DFT results

Formula	Symmetry	Case	Theory	Remark	Result
beta-tellurium trioxide	-	substitutional B on the Te site, 1 in 8	LDA	-	theoretical gap between filled and empty levels 0.149 eV
ordered La4As2.5P0.5	I-4	neutral vacancy on the As sublattice (site 2 of 2), 28-atom cell	optB88-vdW	-	density of states within about 0.4 eV of the Fermi level 0.881 states/eV per atom
Ca2Zn7Al	P-4m2	substitutional Sc on the Ca site, 1 in 8	PBEsol	-	density of states within about 0.4 eV of the Fermi level 0.437 states/eV per atom
LaIrNi2	R3m	(11-20) slab, 4.2 Å film	LDA	-	density of states within about 0.2 eV of the Fermi level 1.436 states/eV per atom
Hf2Ge	I4/mcm	(101) surface, 4.1 Å film	PBEsol	-	density of states within about 0.2 eV of the Fermi level 1.133 states/eV per atom
AgCu	P4/nmm	(101) surface, 8.3 Å film	PBEsol	-	density of states within about 0.2 eV of the Fermi level 0.320 states/eV per atom
monoclinic CaGe2O5	-	substitutional Zn on the Ge site (6-fold site), 1 in 8	PBEsol+D3	-	net spin moment of the cell 2 μB; largest spin moment on one atom 0.584 μB
tritin tetroxide	Pbam	(100) slab, 18.2 Å film	r2SCAN	doubtful: it includes the strain energy of another functional's geometry	surface energy 0.3 J/m2
SrPdF6	R-3	neutral interstitial H atom, 32-atom cell, from the pure elements	WC	doubtful: it includes the strain energy of another functional's geometry	formation energy -1.1 eV
InAl2BAs4	R3m	(11-20) surface, 3.9 Å film	HSE12	-	ionization energy 5.9 eV
Sc3BC3	P4/mmm	(110) surface, 9.3 Å film	PBEsol	-	density of states within about 0.2 eV of the Fermi level 0.266 states/eV per atom
CsVSe2	C2/c	-	r²SCAN+rVV10	doubtful: it includes the strain energy of another functional's geometry	formation energy -1.2 eV/atom
LaPt4In	F-43m	-	HSE06	-	theoretical band gap 0.0 eV
ordered CdSn0.5Ge0.5As2	I-42m	-	PBEsol	-	bulk modulus 57 GPa
BeTl2GeTe4	I-42m	-	mTASK	-	hole mass (harmonic mean over directions) 0.711 m_e
Mg4PtSn	R-3m	-	rev-vdW-DF2	doubtful: it includes the strain energy of another functional's geometry	formation energy -0.3 eV/atom